First-principles data

With rVV10, we obtain for neutral hydrogen in an interstitial position in monoclinic Sn₂Ge₂SSe₇ (Pm) (pure-element reservoirs, 24-atom supercell) a formation energy of -0.2 eV.

Calculations on a neutral tantalum vacancy (site 2 of 2) in monoclinic Nb₂Ta₄HfC₇ (C2/m) (pure-element reservoirs, 28-atom supercell) with HSE (remark: doubtful: it includes the strain energy of another functional's geometry) yield a formation energy of 5.0 eV.